| crystal | case | functional | remark | result |
|---|---|---|---|---|
| wet-etch step in which HF in water breaks the Sn-O bond of the SnO2 cluster model Sn(OH)3-OSn(OH)3 | 6 further explicit waters, etchant at 1 mol/L, a path on which the metal first binds the new group | ωB97M-V/SMD//B3LYP-D4 | this method missed its lab check; includes the metal's uptake of water; the metal may hold too few waters; forms with a further bridge, which can be much lower, were left out | electronic energy of the reactant complex relative to the isolated reactants -210.4 kJ/mol; relative electronic energy of TS1 (Sn–F formation and 2 H transfers, separated reactants taken as zero) -161.7 kJ/mol; electronic energy of INT1 (scissile bond intact, new group other than water bound to the metal) relative to the isolated reactants -237.8 kJ/mol; TS2 electronic energy (2 × H transfer, vs. free reactants) -184.3 kJ/mol; electronic energy of IM2 (uncleaved, with a new non-water group attached to the metal) relative to the sum of the isolated reactant energies -187.4 kJ/mol; electronic energy of the post-reaction complex with respect to the separated reactants -205.1 kJ/mol |
| Si-O scission of Si(C6H5)(OH)2-OSiH3 by HF2⁻ in water, modelling a low-k film or a silane-derived monolayer | 3 further explicit waters, etchant at 1 mol/L, associative path | ωB97M-V/SMD//B3LYP-D4 | this method missed its lab check | electronic energy of the reactant complex relative to the isolated reactants -53.7 kJ/mol; electronic energy change from the separated reactants to the first transition state (forming the Si-F bond) -19.3 kJ/mol; relative electronic energy of the first intermediate (adduct, separated reactants = 0) -46.2 kJ/mol; electronic energy of TS2 (H transfer) relative to the separated reactants -40.5 kJ/mol; ΔEel(separated reactants → adduct IM2) -39.7 kJ/mol; electronic energy of TS3 (Si-O bond cleavage) relative to the separated reactants -36.0 kJ/mol |
| wet chemical oxidation of the Zn-Te bond in ZnTe (cluster model Zn(OH)(H2O)2-TeH) by aqueous Br2 | 3 further explicit waters, etchant at 1 mol/L, multistep oxidation | ωB97M-V/SMD//B3LYP-D4 | this method missed its lab check; includes the metal's uptake of water; the metal may hold too few waters | electronic energy of the reactant complex relative to the isolated reactants -68.0 kJ/mol; electronic energy change from the separated reactants to the first transition state (forming the Te-Br bond) -63.3 kJ/mol; electronic energy of the first intermediate relative to the separated reactants (with the bond whole and no new group other than water on the metal) -160.8 kJ/mol; electronic energy of the second intermediate relative to the separated reactants (with the bond whole and no new group other than water on the metal after the oxidant has split) -194.3 kJ/mol; electronic energy of the third intermediate relative to the separated reactants (with the bond whole and no new group other than water on the metal after the oxidant has split) -244.3 kJ/mol |
| splitting of Si(OSiH3)2(CH3)–OSiH3 (a cluster mimicking low-k organosilica) at the Si–O bond by HF and H3O⁺ acting together in water | 3 further explicit waters, etchant at 1 mol/L, its parts already together, associative path | ωB97M-V/SMD//B3LYP-D4 | this method missed its lab check | electronic energy of the reactant complex relative to the isolated reactants -31.6 kJ/mol; relative electronic energy of TS1 (Si–F formation and 2 H transfers, separated reactants taken as zero) 4.9 kJ/mol; relative electronic energy of the first intermediate (adduct, separated reactants = 0) 0.4 kJ/mol; electronic energy of TS2 (H transfer) relative to the separated reactants 1.1 kJ/mol; ΔEel(separated reactants → adduct IM2) -20.6 kJ/mol; electronic energy of TS3 (Si-O bond cleavage) relative to the separated reactants -19.3 kJ/mol |